First-principles data

- (101) face of alpha-cristobalite SiO2 carrying 4.9 hydroxyls per square nanometre as single silanols, C atom (in C4H12NO3Si; bonded to 3 H and N) of the adsorbed product of the step O-SiMe2(NMe2)* + O3 → O-SiMe2(NMeCH2-OOOH)* (earlier: SiMe2(NMe2)2 binds at O-H and loses NMe2 as HNMe2), areal coverage of 0.61 per square nanometer: r2SCAN on r2SCAN+rVV10 geometries (remark: the product may have lower forms) C Bader charge (ground state) 0.29 e, Q_Bader of C (final state, incl. core-hole charge) -0.79 e, screening electrons gained by the adsorbate with the core hole (Bader count, which overstates charge transfer) 0.07
- GaP (#216), C on P's site at the antiphase boundary on (110), after in-plane rigid-body translation from the ideal configuration, in the -1 charge state: r2SCAN (VASP) QTAIM charge of C in the site adjacent to the fault plane -1.3 e, d_min(C–P) at the site closest to the fault plane 1.874 angstrom, off-center displacement of C at the site closest to the fault plane 0.05 angstrom, Bader charge of C far from the fault -1.3 e, smallest carbon–gallium separation well away from the fault 2.040 angstrom, off-center displacement of C far from the fault 0.01 angstrom
- O(2×2)/Ru(0001) surface with hcp-site O at 1/4 ML coverage, C atom (bonded to 3 H and C; 5.5 Å above the adsorbate-free surface's top heavy atom; one of 3 alike) of intact adsorbed Si(OEt)4, areal coverage of 0.99 per square nanometer: r2SCAN on r2SCAN+rVV10 geometries (remark: the hole is probably overscreened in this small cell; a charge-transfer final state, so the main line may lie higher) Q_Bader of C (final state, incl. core-hole charge) -1.19 e, screening electrons gained by the adsorbate with the core hole (Bader count, which overstates charge transfer) 0.66
- bare AlN(10-10) surface, C atom (bonded to 2 C and N) of intact adsorbed aniline, areal coverage of 1.08 per square nanometer: r2SCAN on r2SCAN+rVV10 geometries (remark: less sure, as electrons probably drifted into a level that the hole pulls down) Q_Bader of C (final state, incl. core-hole charge) -0.89 e, screening electrons gained by the adsorbate with the core hole (Bader count, which overstates charge transfer) 0.24